When germanium on the gallium sublattice at a threading mixed dislocation with b = 1/3⟨11-23⟩ in GaN (gallium mononitride) (P6$_{3}$mc) (1/3⟨11-23⟩ dislocation on (1-100), line parallel to [0001], energetically preferred core among those found, defect–defect distance along the line 10.4 Å) is calculated with HSE06 on r²SCAN geometries (remark: not checked against measurements), the stable q (core site, E$_{F}$ − E$_{V}$ = E$_{g}$/2) is 1 e, the stable q (bulk site, E$_{F}$ − E$_{V}$ = E$_{g}$/2) is 1 e and the core-site defect level (+1/-1) above bulk E$_{v}$ is 2.45 eV.
When an extra In atom in porous organosilicate glass (SiCOH) with two methyl groups to three Si (E$_{F}$ at midgap) is calculated with PBEsol on r²SCAN geometries (remark: not checked against measurements; the glass is a bond-switching model), the equilibrium charge state is 1 e.
We ran PBEsol on r²SCAN geometries on Mg interstitial in a-Zr$_{2}$Al$_{2}$O$_{7}$ (E$_{F}$ at midgap) (remark: not checked against measurements; a learned potential made the glass) and found that its equilibrium charge state is 2 e.
When an extra Cu atom in hydrogenated amorphous silicon carbonitride (SiCN:H) with 39% H (Fermi level at mid-gap) is calculated with r²SCAN+rVV10 on r²SCAN geometries (remark: not checked against measurements; the glass is a bond-switching model; no lower charge was tried), the equilibrium charge state is -1 e.